DFT results

r2SCAN run on Nb2N (No. 162), Sc diffusion by exchange with a vacancy, Nb-site substitutional–vacancy pair, vacancy also on the Nb site finished: q_Bader(Sc) at the transition state = 1.51 e, μ(Sc) at the transition state = 0 Bohr magnetons, saddle-point relaxation volume = 0.6 Å3, d_min(Sc-N) at the TS = 2.17 angstrom